Computed values

cubic yttria (Ia-3, cubic), Be substituting for Y (Be_Y), on the 8a site with 6 O neighbours at a mean 2.28 Å by DD-RSH-CAM (remark: this charge state isn't settled) -> nearest-neighbour Be–O distance, charge state +3 1.63 Å, distance of the Be atom from the lattice site, charge +3 0.95 Å, nearest-neighbour Be–O distance, charge state +2 1.62 Å, distance of the Be atom from the lattice site, charge +2 0.94 Å, nearest-neighbour Be–O distance, charge state 0 1.58 Å, distance of the Be atom from the lattice site, charge 0 1.12 Å
indium gallium zinc oxide (ZnInGaO4) (R3m, rhombohedral), Be substituting for In (Be_In) by r2SCAN meta-GGA -> nearest-neighbour Be–O distance, charge state +3 1.61 Å, distance of the Be atom from the lattice site, charge +3 0.80 Å, nearest-neighbour Be–O distance, charge state +2 1.63 Å, distance of the Be atom from the lattice site, charge +2 0.71 Å, nearest-neighbour Be–O distance, charge state +1 1.66 Å, distance of the Be atom from the lattice site, charge +1 0.63 Å